[SevenNet-0 (machine-learned potential)] C2 N3 Ta5 (P-6m2), neutral Ta vacancy (next to 3 C and 3 N), relative to the pure elements, supercell of 40 atoms: defect formation energy = 2.1 eV
[r2SCAN+D3(BJ)-ATM] tavorite-type LiPVO4F, Mo incorporated on the vanadium sublattice (site 1 of 2), Mo doping level: 25%: net spin magnetisation per cell = 9 Bohr magnetons
[DFT-HSE06] P2 Pd8 Sb1 (C2/m), (100) slab, 10.6 Å thick layer (remark: doubtful: the k-mesh, or the interpolation on it, may be too coarse): E_vac − E_F = 4.8 eV
[PBEsol+D3(BJ)] tetragonal KBH4, (001) slab, 9.8 Å thick layer: VBM depth below vacuum = 6.6 eV
[DFT-r2SCAN] Ge2 Ni1 Pd2 V1 (P21/m), (001) slab, 7.2 Å thick layer (remark: doubtful): E_vac − E_F = 4.5 eV
[DFT-r2SCAN] Cu8 La3 Zn1 (P3m1), neutral La vacancy (next to 12 Cu, 1 La and 3 Zn), relative to the pure elements, supercell of 36 atoms (remark: doubtful: a reported test of magnetic order or of stability may not show what is said of it): defect formation energy = 1.3 eV
[DFT-HSE06] LaIrCoO6 (P312), neutral Ir interstitial, 27-atom cell, from the pure elements (remark: doubtful: it includes the strain energy of another functional's geometry): defect formation energy = -1.0 eV
[DFT-PBEsol] Hf1 N7 Zr6 (I4/mmm), O incorporated on the N sublattice (site 2 of 4), O doping level: 14.3%: D(E) averaged from about 0.4 eV below to about 0.4 eV above E_F = 0.341 states/eV per atom
[DFT-HSE06] AgIn2Te3I (P1), neutral In vacancy (next to 4 Te), 28-atom cell (remark: doubtful: a missing or small moment may come from starting with too little spin, or none): calculated E_gap (HOMO-LUMO) = 0.000 eV
[DFT-r2SCAN] Ta1 Te2 (P-6m2), 2D form, number of layers: 2: E_vac − E_F = 5.1 eV
[DFT-PBEsol] Ba7 Pb2 Sr1 Te10 (Amm2): harmonic mean of the directional hole effective masses = 0.410 m_0
[r2SCAN+D3(BJ)] Ga2 In1 O6 Sc1 (Imm2): electron effective mass = 0.30 m_0
[r2SCAN+SOC] Sr2YSbO6 (P21/c), (010) surface, 5.9 Å film: electron affinity (EA) = 2.2 eV
[HISS] P1 S3 Zn1, neutral P vacancy in a sheet, supercell of 30 atoms: calculated E_gap (HOMO-LUMO) = 1.585 eV, net spin magnetisation per cell = 1 Bohr magnetons, largest on-site spin moment = 0.192 Bohr magnetons
[PBEsol+U] low-temperature monoclinic BiPO4, Si incorporated on the P sublattice, 1 out of 4 (remark: doubtful: the moment doesn't fit the electron count, so bands are partly filled on this k-mesh): net spin magnetisation per cell = 0.853 Bohr magnetons, largest on-site spin moment = 0.160 Bohr magnetons
[DFT-PBEsol] Au1 Mg2 Rh1 (Fm-3m), neutral Au vacancy, supercell of 32 atoms: D(E) averaged from about 0.4 eV below to about 0.4 eV above E_F = 0.379 states/eV per atom
[DFT (LDA)] C5 Zr6 (C2/m), N incorporated on the C sublattice (site 1 of 3), 1 out of 15: D(E) averaged from about 0.4 eV below to about 0.4 eV above E_F = 0.300 states/eV per atom
[DFT-r2SCAN] Al1 Cr4 V1 (F-43m), neutral vanadium vacancy, relative to the pure elements, supercell of 24 atoms: defect formation energy = 5.0 eV
[MACE-MPA-0 (machine-learned potential)] B2 Ni1 Ti2 (P4/mbm), Al incorporated on the Ni sublattice, 1 out of 8: substitution energy = 0.2 eV
[DFT-HSE06] Pu (Fddd), (110) surface, 10.3 Å film: D(E) averaged from about 0.2 eV below to about 0.2 eV above E_F = 0.953 states/eV per atom
[DFT-HSE06] NbPO5 (P4/nmm), Sn substituting for Nb, 1 in 4: calculated maximum gap around the Fermi energy = 3.290 eV, calculated E_gap (HOMO-LUMO) = 1.471 eV, net spin magnetisation per cell = 1 Bohr magnetons, largest on-site spin moment = 0.745 Bohr magnetons
[r2SCAN+rVV10] WAlO4 (C2/m), B substituting for O (site 2 of 3), 1 in 24: calculated maximum gap around the Fermi energy = 0.606 eV, calculated E_gap (HOMO-LUMO) = 0.606 eV
[optB88-vdW] K1 Rh1 Se2 (R3m) (remark: doubtful: it includes the strain energy of another functional's geometry): formation enthalpy = -0.8 eV per atom
[DFT-r2SCAN] Fe4Co3Ni3 (Pm), neutral Fe vacancy (next to 2 Co, 6 Fe and 4 Ni), 40-atom cell: D(E) averaged from about 0.4 eV below to about 0.4 eV above E_F = 0.827 states/eV per atom, spin polarization near the Fermi level = -68.48 %, net spin magnetisation per cell = 72.49 Bohr magnetons, largest on-site spin moment = 3.070 Bohr magnetons